Simulation summary

| crystal | symmetry | case | functional | substitution energy E_sub [eV] |
|---|---|---|---|---|
| GaZnHf4 | P4/mcc, #124 | Si_Ga, on 1 of 4 sublattice sites | PET-MAD-S 1.6 (machine-learned potential) | -0.92 |